First-principles data

[DFT-HSE06] CaSnI4 (C2/m, No. 12): volume per atom = 46.0 Å³/atom
[DFT-r2SCAN] Sc3Ni2 (I4/mmm, No. 139): r2SCAN square-wire resistivity ρ (w = 8 nm, T = 300 K) = 30.3 uOhm cm